First-principles data

Within PET-OMAD-S (machine-learned potential), CaHgBr2 (R-3m) is found to have an E_form of -1.5 eV atom⁻¹.

MgZnPtO4 (Imma) was studied in r2SCAN, where its V/N equals 11 Å³ per atom.

Li5CuO4 (C2/m) was studied in MACE-MPA-0 (machine-learned potential), where its V/N equals 10 Å³ per atom.

Within r2SCAN, Sr2AuO2Cl (R-3m) is found to have an average electron effective mass of 0.63 mₑ.

Pb4HgS5 (R-3m) was studied in HSE06, where its crystallographic density Dx equals 7.806 g/cm3, its avg. NN distance rNN equals 2.922 Å, its lattice parameter a equals 4.165 Å, its lattice parameter c equals 50.54 Å and its mean distance between the mercury site and the 6 closest atoms equals 2.812 Å.

W3MoC4 (Pmm2) was studied in PET-OMat-S (machine-learned potential), where its E_form equals -0.2 eV atom⁻¹.

In5P3As2 (C2) was studied in HLE16 (remark: doubtful), where its average high-frequency dielectric constant equals 10.18 and its orientationally averaged refractive index in the long-wavelength limit equals 3.190.

Within PBEsol, Ti5In (P-62m) (remark: without LO-TO splitting) is found to have a maximum zone-center phonon frequency (no LO-TO splitting) of 253 1/cm.

PtPdNi2Si2 (P3m1) was studied in HSEsol, where its mean density of states in a window of roughly ±0.2 eV centred on EF equals 0.279 states/eV per atom.

Ga4AlP3As2 (R3m) was studied in PBEsol, where its E_form equals -0.4 eV atom⁻¹.

Ta4TiVN6 (P-6) was studied in rMS-RPBEl, where its calculated band-gap energy equals 0.0 eV.

Within PBEsol, Ba3Y4O9 (R-3) is found to have a V/N of 17 Å³ per atom.

Li3Au3H4F2 (Cm) was studied in r2SCAN50 (remark: doubtful: the cell and its end members may not have kept one structure), where its energy of mixing ΔE_mix (reference states: LiAuH2 and LiAuF2, both in space group R-3m) equals -68.20 meV per atom.

Within optPBE-vdW, W2Mo4RuAg (Pmmm) is found to have an E_form of 0.3 eV atom⁻¹.

Within MACE-MPA-0 (machine-learned potential), Pb4ZnSSe4 (R3m) is found to have an E_form of -0.4 eV atom⁻¹.

TlS3Cl (R3m) was studied in RPA@r2SCAN, where its E_form equals -0.2 eV atom⁻¹.